Formula	Space group	Method	Remark	Formation energy [eV atom⁻¹]
In2Ga5Sb7	R3m	TM	doubtful: it includes the strain energy of another functional's geometry	0.0
CuZn2Zr3	P4/mmm, No. 123	WC	doubtful: it includes the strain energy of another functional's geometry	-0.2